First-principles data

## N-on-O substitutional defect near the amorphous HfO<sub>2</sub>/amorphous InGaZn<sub>4</sub>O<sub>7</sub> heterointerface, mixed Ga/In/Zn coordination (1/1/2), 1.9 Å inside a-InGaZn<sub>4</sub>O<sub>7</sub> from interface 2
HISS results
remark: one site in one model; shallow levels aren't counted; a nearby site is lower; a lower state of another sort isn't counted; includes a wider rearrangement of the stack; a more oxidized form may be more stable
preferred charge state for a Fermi level at the valence band top of amorphous InGaZn<sub>4</sub>O<sub>7</sub>: 5 e
stable charge state at the CBM of amorphous InGaZn<sub>4</sub>O<sub>7</sub>: -1 e

## monoclinic (P21/c) Hf0.5Zr0.5O2 with Ca on 3.12% of the cation sites and Ta on 6.25% of the cation sites, stress-free, one quasi-random Zr15Hf14Ta2CaO64 cell
r2SCAN+rVV10 results
remark: not checked against measurements
average high-frequency dielectric constant ε<sub>∞</sub>: 4.77

## SrF<sub>2</sub> (111), reaction Sr* + 2 F* + 2 CF3COOH(g) → Sr vacancy + Sr(CF3COO)2(g) + 2 HF(g) at a top Sr atom (originally bonded to 7 F), cell area 1.29 nm²
HSE06-D3(BJ)//r2SCAN+rVV10 results
remark: r2SCAN+rVV10 missed its lab check on which materials etch
ΔE<sub>overall</sub> per atom removed: 5.51 eV

## Si(111), with one F on each top Si atom, etch step (*Si)3SiF + NF3(g) → (*Si)2SiF2 + *Si(NF2) (NF3 breaking the Si-Si back bond), 1.15 nm² cell
HSE06-D3(BJ)//r2SCAN+rVV10 results
remark: not checked against measurements; a ligand bridges two atoms, which the equation doesn't show; other bonds change too
ΔE<sub>rxn</sub> (separated reactants → product): -0.37 eV

## attack of aqueous OH⁻ that breaks the Si–Si bond of the Si cluster model SiH<sub>3</sub>-SiH<sub>3</sub>, explicit solvation by 4 further H2O, 1 mol dm⁻³ etchant, by an associative mechanism
LC-ωPBE-D3(BJ)/SMD//B3LYP-D4 results
remark: this method missed its lab check
overall free-energy barrier ΔG‡ (25 °C, largest climb from the reactants or any earlier minimum): 60.8 kJ mol⁻¹
log₁₀(k<sub>TST</sub>/s⁻¹) per bond (25 °C, [etchant] = 1 M): 2.1

## amorphous indium-zinc oxide (1:3 In:Zn), O atom (bonded to 1 In and 3 Zn; 2.95 Å from the defect) at an O vacancy with one H 3.7 Å away (charge -1; as H on metal; the missing O was bonded to 4 Zn; the metals nearest to the vacant site are Zn at 1.3 Å, Zn at 1.7 Å, Zn at 1.7 Å, Zn at 2.8 Å and In at 3.3 Å)
LAK on r2SCAN geometries results
remark: such values missed their lab check; a learned potential made the glass; it may ionize in a larger cell; metals trap two of the electrons, and in HSE06 such forms are almost never as stable as charge +1; includes a lasting rearrangement of the glass
C_Q(¹⁷O): -1.31 MHz

## β-gallium(III) oxide, vacancy–H defect pair (V<sub>Ga</sub>–H<sub>i</sub>), Ga site in a shell of 4 O, mean radius 1.84 Å, charge states -1 and -2 with net moments of 1 μB and 0 μB respectively, the -2 state being metastable
HISS results
remark: such values missed their lab check
emission linewidth at 0 K for electron capture by the -1 charge state: 0.60 eV

## wurtzite gallium(III) nitride in P6<sub>3</sub>mc, Ca–Cd defect pair (Ca<sub>Ga</sub>–Cd<sub>Ga</sub>), charge -1, spin 1/2, about Cs symmetry, nucleus: Ga with 4 N at 1.90 to 1.94 Å, 1.9 Å from the atom with the most spin, mean of 2 alike
r2SCAN on HSE06 geometries results
remark: the isotropic part lacks core polarization; in a test radical the isotropic part was over 25% off the all-electron value
⁶⁹Ga isotropic hyperfine coupling: -87.7 MHz
dipolar hyperfine coupling T(⁶⁹Ga) (A∥ = A<sub>iso</sub> + 2T): -1.65 MHz

## Zn<sub>2</sub>SiO<sub>4</sub> (amorphous), reaction Zn-O + HCl → Zn-Cl + H-O of one molecule with one Zn-O bond, at one 1.92 Å bond picked for a low transition state and for a low product, with the attacked Zn bonded to 4 O, and the leaving O to 1 Si and 2 Zn at angles of 94° and 153° to the bond, before the molecule comes
r2SCAN+rVV10 results
remark: a learned potential made the glass
net Bader charge of the zinc atom under attack: 1.35 e
Bader charge on the leaving O atom: -1.49 e

## Mn-doped SiGe (F-43m, 7.3×10²⁰ cm⁻³, 3.12% of Ge sites substituted), ordered-alloy model without spin-orbit coupling, periodic arrangement of neutral dopant atoms, undoped bulk r2SCAN cell dimensions
TASK on r2SCAN geometries results
remark: not checked against measurements; its carriers are neither clearly free nor bound
energy shift of the lowest minority-spin split CBM level relative to the undoped host: -0.050 eV
spectral weight w of the lowest-lying sublevel of the minority-spin conduction-band edge: 80 %
change in energy with doping of the next-to-lowest level split from the bottom of the conduction band, for minority spin: 0.589 eV
CBM spectral weight in the second lowest of its split levels (minority spin): 8 %

## NiAl(110) at zero adsorbate coverage, etch step CHF3(g) → CHF (on 1 Ni) + 2 F (each on 1 Al) (CHF3 breaking its C-F bond), cell area 0.92 nm²
r2SCAN+rVV10 results
remark: its electronic state is in doubt
F-C separation at the saddle point (bond broken in the reaction): 2.33 Å
lower bound on the imaginary-mode wavenumber of the transition state: 249 1/cm

## the aqueous cleavage of the Si-O bond of Si(OSiH3)F2-OSiH3 (a cluster model of SiO2) by OH⁻, 6 further explicit waters, etchant at 1 mol/L, associative path
ωB97M-V/C-PCM//B3LYP-D4 results
remark: this method missed its lab check; the change with temperature is unreliable
log₁₀(k<sub>TST</sub>/s⁻¹) per bond (80 °C, [etchant] = 1 M): 2.1